Calculated properties

* SiO₂(101) (α-cristobalite, 4.9 single silanols/nm²), band of the twist of CH2 bonded to two C (mixed with the wag of CH2 bonded to two C; the higher in wavenumber of 2 such; one mode per cell) at the reacting site after the step Ru(chd)(CO)3 → Ru(chd)(CO)2* + CO (chd = 1,3-cyclohexadiene), A_cell = 1.6 nm²: r²SCAN+rVV10 (remark: such values missed their lab check in r2SCAN+rVV10; the product may have lower forms) wave number (harmonic) 1257 cm-1
* bare Mo(110), band of the antisymmetric C-H stretch of CH3 bonded to C (4 modes per cell) at the reacting site after the step AlMe2(OiPr) → AlMe(OiPr)* + Me*, 1.1 nm² cell: PBEsol (remark: such values missed their lab check in r2SCAN+rVV10; the product may have lower forms) intensity-weighted band center in the harmonic approximation 3008 cm-1